Simulation summary

[PBEsol on r²SCAN+rVV10 geometries] Y_Hf–V_O pair at the 180° (100) DW in polar o-phase HfO2 (Pca2_1), with the tetragonal pattern reversed and the polar layers in register, charge +1, defect at (0, 0, 0) and (0.25, -0.25, 0.25) of the non-polar parent's cell, 3-fold O site, one defect per 51 Å² of wall (remark: not checked against measurements; the defect changes its form as the wall passes; a layer can be half reversed, so the wall's places are only nominal; the wall slides freely from some places; the wall is held partway through a step, so it depends on the defects' spacing; uncorrected for its images' field, which can attract the wall): defect–wall interaction energy, with attraction counted as positive = 1.278 eV
[PBEsol on r²SCAN+rVV10 geometries] substitutional Sc on the Al site at the 180° domain wall lying in the (21-30) plane of wurtzite AlN, charge state 0, one defect per 81 Å² of an IDB* kinked every 2½ cells, wall step displacing the kinks, -2% biaxial strain perpendicular to the polarization (remark: not checked against measurements): defect–wall interaction energy, with attraction counted as positive = 0.030 eV, unsigned energy difference of the defect between the two domains = 0.000 eV
[r²SCAN on r²SCAN+rVV10 geometries] substitutional B on the Ga site at the 180° domain wall lying in the (21-30) plane of wurtzite GaN, array of kinks spaced 2.5 cells apart on an IDB*, wall moves as the kinks move, defect of charge 0, wall area 87 Å²/defect (remark: not checked against measurements): defect–wall interaction energy, with attraction counted as positive = 0.270 eV, unsigned energy difference of the defect between the two domains = 0.000 eV
[LDA on r²SCAN+rVV10 geometries] a vacancy of O at the 180° domain wall on (100) in polar orthorhombic (Pca21) Hf0.5Zr0.5O2, with the tetragonal pattern reversed and the polar layers in register, cations ordered in planes that alternate along c, charge +2, defect at (0.25, 0.25, 0.25) of the non-polar parent's cell, 4-fold O site, one defect per 51 Å² of wall (remark: not checked against measurements; the wall slides freely from some places; uncorrected for its images' field, which can attract the wall): defect–wall interaction energy, with attraction counted as positive = 0.234 eV